Simulation summary

formula  system  theory  remark  E_seg relative to a substitutional site in bulk CoSi (negative if bound) [eV]
Co-site Mn at the commensurate B20 CoSi(001)/TiN(111) heterointerface, Ti-terminated on the TiN side  substituting for Co 3.0 Å from the interface plane, one solute atom per 1.15 nm², matched at 6:15 surface cells, rotated by 0°, TiN strained by 1.5% and -2.4%  r²SCAN  not checked against measurements; an idealized interface, with no sites tried inside the TiN; r2SCAN probably overstates its magnetism; the host has moments that may be an artifact; the interface was relaxed in a higher electronic state  -0.17